First-principles data

formula  symmetry  system  functional  remark  result
LaNiRhSn2  P4/nmm, #129  (100) surface plane, slab thickness = 6.6 Å  r²SCAN  -  density of states within about 0.2 eV of the Fermi level 0.869 states/eV per atom
SrNi4P2  -  film with its surfaces parallel to the (001) planes, ~9 Å thick, indexed on the ordered crystal's axes, outermost Sr replaced by Ba  N12  -  density of states within about 0.2 eV of the Fermi level 0.908 states/eV per atom
TiW2  I4/mmm  (001) surface, 9.5 Å film  WC  -  density of states within about 0.2 eV of the Fermi level 1.622 states/eV per atom
TaWMo  -  film with its surfaces parallel to the (100) planes, approximately 13 Å thick, with Nb on the outermost Mo sites  r²SCAN  -  density of states within about 0.2 eV of the Fermi level 0.676 states/eV per atom
TiFePt2  I4/mmm  -  HSE06  -  density of states within about 0.2 eV of the Fermi level 0.328 states/eV per atom; spin polarisation near the Fermi level -6.39 %; largest spin moment on one atom 3.373 μB
CrRu2  Pnma, #62  (010) surface plane, slab thickness = 6.0 Å  vdW-DF2  doubtful  density of states within about 0.2 eV of the Fermi level 1.196 states/eV per atom; spin polarisation near the Fermi level 3.99 %; largest spin moment on one atom 2.246 μB
Ti2Al  P-62m, #189  (10-10) surface plane, slab thickness = 17.3 Å  GGA-PBEsol  -  density of states within about 0.2 eV of the Fermi level 0.798 states/eV per atom
BaMg2Au  Cmcm, #63  (001) surface plane, slab thickness = 12.6 Å  r²SCAN  -  density of states within about 0.2 eV of the Fermi level 0.585 states/eV per atom
CaAg2Zn2  I4/mmm, #139  (100) surface plane, slab thickness = 4.1 Å  r²SCAN  doubtful  density of states within about 0.2 eV of the Fermi level 0.370 states/eV per atom
ordered InP0.5Sb0.5  Amm2, #38  (110) surface plane, slab thickness = 9.1 Å  N12  -  density of states within about 0.2 eV of the Fermi level 0.288 states/eV per atom
Ga3NAsSb  Cm  -  r2SCAN+SOC  -  density of states within about 0.2 eV of the Fermi level 0.089 states/eV per atom
YPtGa4  Cmcm, #63  (110) surface plane, slab thickness = 12.2 Å  r²SCAN  -  density of states within about 0.2 eV of the Fermi level 0.376 states/eV per atom